First-principles data

Au2Y2La (P4/mbm) | r²SCAN | dNN(Au–Au): 3.01 Å | Y–Au nearest-neighbor distance: 3.08 Å | La–Au nearest-neighbor distance: 3.23 Å
Pb3Fr2I8 (C2/m) | r2SCAN+rVV10 | Pb–I nearest-neighbor distance: 3.15 Å | Fr–I nearest-neighbor distance: 3.82 Å
YNi2Al3 (Cmcm) | r²SCAN | Ni–Al nearest-neighbor distance: 2.35 Å | Y–Al nearest-neighbor distance: 3.06 Å
La2Ga2Te (R-3m) | r2SCAN+rVV10 | dNN(Ga–Ga): 2.57 Å | La–Ga nearest-neighbor distance: 3.14 Å | La–Te nearest-neighbor distance: 3.25 Å
ZnIrSc2 (Fm-3m) | r²SCAN | Sc–Ir nearest-neighbor distance: 2.82 Å | Sc–Zn nearest-neighbor distance: 2.82 Å
Ba3ZnGa2 (Cmmm) | r²SCAN | Ba–Ga nearest-neighbor distance: 3.51 Å | Ba–Zn nearest-neighbor distance: 3.53 Å
V2GdRb3O8 (P-3m1) | r²SCAN | V–O nearest-neighbor distance: 1.65 Å | Gd–O nearest-neighbor distance: 2.29 Å | Rb–O nearest-neighbor distance: 2.72 Å
Re2Ce3N6 (I4/mmm) | r²SCAN | Re–N nearest-neighbor distance: 1.96 Å | Ce–N nearest-neighbor distance: 2.21 Å
Sc2MgPt4Zn (R-3m) | r²SCAN | Sc–Pt nearest-neighbor distance: 2.73 Å | Pt–Zn nearest-neighbor distance: 2.75 Å | Mg–Pt nearest-neighbor distance: 2.77 Å
Ti13Se24 (P-1) | r²SCAN | Ti–Se nearest-neighbor distance: 2.49 Å
NpIn2HgCl6 (R3) | r2SCAN+U | Np–Cl nearest-neighbor distance: 2.62 Å | In–Cl nearest-neighbor distance: 3.06 Å | Hg–In nearest-neighbor distance: 3.47 Å
VRhMnSe4 (P1) | r²SCAN | V–Se nearest-neighbor distance: 2.44 Å | Rh–Se nearest-neighbor distance: 2.49 Å | Mn–Se nearest-neighbor distance: 2.56 Å
TiCuTe2 (P21/m) | r²SCAN | dNN(Cu–Cu): 2.57 Å | Cu–Te nearest-neighbor distance: 2.61 Å | Ti–Te nearest-neighbor distance: 2.75 Å
UCs2Cl7 (C2/c) | r2SCAN+U | U–Cl nearest-neighbor distance: 2.54 Å | Cs–Cl nearest-neighbor distance: 3.43 Å
C14H12BNO8 (P-1) | r2SCAN+rVV10 | H–O nearest-neighbor distance: 0.98 Å | H–N nearest-neighbor distance: 1.06 Å | C–H nearest-neighbor distance: 1.08 Å | C–O nearest-neighbor distance: 1.23 Å | B–O nearest-neighbor distance: 1.35 Å | dNN(C–C): 1.38 Å
AgBSe2 (P-1) | r2SCAN+rVV10 | B–Se nearest-neighbor distance: 1.94 Å | Ag–Se nearest-neighbor distance: 2.51 Å | Ag–B nearest-neighbor distance: 2.53 Å